DFT results

At the PBEsol on r2SCAN+rVV10 geometries level, a slab model of the cubic ZrO2 (111) surface (Fm-3m, free-standing, 5 cation layers) (at -1.5% biaxial strain, bare, held to its symmetry) (remark: not checked against measurements) shows a bulk energy change from the unstrained monoclinic (P21/c) phase to the parent crystal at the slab's strain of 151.8 meV per cation. At the r2SCAN+rVV10 level, a (111)-cut slab of cubic HfO2 (P-43m) with 5 cationic layers and vacuum on both sides (at -4.5% biaxial strain, bare, held to its symmetry) (remark: not checked against measurements) shows a bulk energy change from the unstrained monoclinic (P21/c) phase to the parent crystal at the slab's strain of 257.5 meV per cation. According to r2SCAN on r2SCAN+rVV10 geometries, a freestanding (111)-oriented Hf0.5Zr0.5O2 thin film 5 cation layers thick, cut from the ferroelectric orthorhombic Pca2_1 phase (polar axis: c, cation order: alternating Hf/Zr planes, biaxial strain: -1.5%, adsorbates: none) (remark: not checked against measurements) has a bulk energy change from the unstrained monoclinic (P21/c) phase to the parent crystal at the slab's strain of 79.9 meV per cation and a vacuum level difference between the polar faces (positive minus negative) of -2.16 eV.